Computed values

With Boltzmann equation in r2SCAN+U, with Ga's mass set to 52, we obtain for GaVO4 (space group Cmcm) (temperature: 300, mass of: Ga, mass: 52.0) a Tr(κ_ph)/3 at room temperature from the phonon Boltzmann equation at the r2SCAN+U level, with one atomic species assigned a different mass of 13.64 W/m-K, a lattice thermal conductivity along the most conductive direction at room temperature from the Boltzmann transport equation (r2SCAN+U, atomic mass of one element changed) of 16.71 W/m-K, a smallest principal value of the lattice thermal conductivity tensor at room temperature from the Boltzmann transport equation with r²SCAN+U and a modified mass for one element of 11.56 W/m-K, a r²SCAN+U Boltzmann-transport phonon thermal conductivity anisotropy factor (maximum/minimum) at room temperature with one element's atomic mass altered of 1.44, an average κ_L without isotope scattering at room temperature (r2SCAN+U BTE, one element's mass changed) of 13.70 W/m-K and a mean phonon Γ/ω at room temperature (r2SCAN+U BTE, atomic mass of one species altered) of 1.53 %.